interstitial P in the subsurface of Sc-terminated ScSi(010) (with c < a < b, 1.7 phosphorus atoms per square nanometre, lowest-energy site from 2.15 to 4.3 Å beneath the surface) was studied in rev-vdW-DF2, where its frequency ν of the softest of the three localized P modes with the host held fixed equals 330 cm^-1, its ν_mid(P) (middle of 3 modes, fixed host) equals 338 cm^-1 and its P vib. freq. (fixed host, max. of 3 modes) equals 381 cm^-1.